DFT results

rhombohedral As2 Cu4 Na1 in R3̄m / r²SCAN / compression modulus 62 GPa
monoclinic Cl2 N2 Ti1 Zr1 in P2₁/m / r²SCAN+rVV10 / magnetization M 0.00 Bohr magnetons per atom
BaIClF in I4/mmm / r²SCAN / mean atomic volume 34.1 Å³ per atom
hexagonal Co6 Ge6 Sc1 in P6/mmm / GGA-PBE / heat of formation -0.34 eV atom⁻¹